Computed values

Cu₂Mo₂O₇ (#2); PBE0-1/3; bulk modulus 63 GPa
BeZnSnGeP4 (Aem2); PET-MAD-S 1.6 (machine-learned potential); bulk modulus 74 GPa
NbZn2Co (P4/mmm); r2SCAN meta-GGA; bulk modulus 166 GPa
Ta4VTi5 (P4/mmm); MACE-MPA-0 (machine-learned potential); bulk modulus 134 GPa
Ta₃NbRu₂ (#12); MACE-MPA-0 (machine-learned potential); bulk modulus 263 GPa
TiMo₂ (#227); GGA-PBEsol; bulk modulus 208 GPa
Sr2CdZnO2Se2 (P3m1), on the lattice of Sr2CdZnO2S2; r2SCAN meta-GGA; bulk modulus 83 GPa
BaPbF₆ (barium hexafluoroplumbate(IV)) (#148); r2SCAN meta-GGA; bulk modulus 44 GPa
Au7Cu (Fmmm); MACE-MPA-0 (machine-learned potential); bulk modulus 134 GPa
VTi2Si2C5 (P3m1); GGA-PBEsol; bulk modulus 192 GPa
TiNiAl (#194); r2SCAN meta-GGA; bulk modulus 144 GPa
La₂Ag₃Al₄Ge (#115); PET-OMat-S (machine-learned potential); bulk modulus 75 GPa
PtAg₃ (#139), using the PtZn₃ cell parameters; r2SCAN meta-GGA; bulk modulus 334 GPa
Rb₃Cs₃Cd₆AsP₅ (#157); PET-OMat-S (machine-learned potential); bulk modulus 24 GPa
HfSnS₂Se₂ (#12); rVV10; bulk modulus 35 GPa
WZrSiGe₃ (#5); PET-OMat-S (machine-learned potential); bulk modulus 137 GPa
Ga₄AlAs₅ (#82); GFN1-xTB (tight binding); bulk modulus 51 GPa
Au₂GeTe₃ (#44); PET-OMat-S (machine-learned potential); bulk modulus 47 GPa
V₅MnNi₄ (#123); MACE-MPA-0 (machine-learned potential); bulk modulus 163 GPa
Sn₂GeSi (#160); PET-MAD-S 1.6 (machine-learned potential); bulk modulus 53 GPa
CrRuPd₆ (#123); PET-OMat-S (machine-learned potential); bulk modulus 129 GPa
Cs2TeI6 (Fm-3m); HSE06 hybrid DFT; bulk modulus 8 GPa
Rb₂TaBr₆ (#225); r2SCAN meta-GGA; bulk modulus 14 GPa
Hg₂STe (#26); Stillinger-Weber (force field); bulk modulus 52 GPa
LaNi₄In (#65); PET-OMat-S (machine-learned potential); bulk modulus 117 GPa
IrPtNi₄Al₆ (#107); PET-OMat-S (machine-learned potential); bulk modulus 172 GPa
Cu₃AgPd₅ (#119); PET-OMAD-S (machine-learned potential); bulk modulus 136 GPa
CdMg5SSe5 (P3m1); r2SCAN meta-GGA; bulk modulus 52 GPa
InAlS₃ (#161); GGA-PBEsol; bulk modulus 88 GPa
Zr₄MoGe₃ (#140); GGA-PBEsol; bulk modulus 152 GPa
Y2HgAl (P4/mmm); PET-OMat-S (machine-learned potential); bulk modulus 63 GPa
CdZrF₆ (cadmium hexafluorozirconate) (#148); r2SCAN meta-GGA (remark: doubtful: the cell is unstable against strain in DFT); bulk modulus 5 GPa